First-principles data

At the GGA-PBEsol level, the B step (close-packed, with a triangular microfacet) on the (111) surface of Al (Fm-3m) (unreconstructed, one layer high) (remark: not checked against measurements; not resolved from the numerical error) shows a step-step repulsion coefficient A (in an energy per length of A/w² for terraces of width w) of -168 meV Å.